- gaseous Co(SiH3)(CO)4, name: tetracarbonyl(silyl)cobalt: binary-encounter-Bethe (BEB) theory on Hartree-Fock orbitals with an ωB97M-V threshold (remark: not checked against measurements; its ionization threshold is unsure) σ_ion (total, electron impact, 12 eV) 0.741 Å², σ_ion (total, electron impact, 15 eV) 1.77 Å²
- gaseous GaCl2(OtBu), name: (tert-butoxo)dichlorogallium: binary-encounter-Bethe (BEB) theory on G0W0 levels//ωB97X-D3(BJ) (remark: not checked against measurements) σ_ion (total, electron impact, 12 eV) 0.199 Å², σ_ion (total, electron impact, 15 eV) 2.35 Å², σ_ion (total, electron impact, 20 eV) 7.43 Å², σ_ion (total, electron impact, 30 eV) 14.6 Å², σ_ion (total, electron impact, 50 eV) 20.6 Å², σ_ion (total, electron impact, 70 eV) 21.9 Å²
- gaseous PdF2, name: palladium difluoride: binary-encounter-Bethe (BEB) theory on G0W0 levels//ωB97X-D3(BJ) (remark: not checked against measurements; a ground state's spin is unsure) σ_ion (total, electron impact, 12 eV) 0.00827 Å², σ_ion (total, electron impact, 15 eV) 0.445 Å², σ_ion (total, electron impact, 20 eV) 1.96 Å², σ_ion (total, electron impact, 30 eV) 4.29 Å², σ_ion (total, electron impact, 50 eV) 6.55 Å², σ_ion (total, electron impact, 70 eV) 7.42 Å²
- gaseous FeO(OH)2, name: dihydroxooxoiron: binary-encounter-Bethe (BEB) theory on Hartree-Fock orbitals with an ωB97M-V threshold (remark: not checked against measurements; its ionization threshold is unsure) σ_ion (total, electron impact, 12 eV) 0.0413 Å², σ_ion (total, electron impact, 15 eV) 0.424 Å²
- gaseous PbOF2, name: difluorooxolead: binary-encounter-Bethe (BEB) theory on G0W0 levels//ωB97X-D3(BJ) (remark: not checked against measurements; too low, as an outer core shell is left out) σ_ion (total, electron impact, 12 eV) 0.0231 Å², σ_ion (total, electron impact, 15 eV) 0.462 Å², σ_ion (total, electron impact, 20 eV) 1.92 Å², σ_ion (total, electron impact, 30 eV) 4.21 Å², σ_ion (total, electron impact, 50 eV) 6.46 Å², σ_ion (total, electron impact, 70 eV) 7.26 Å²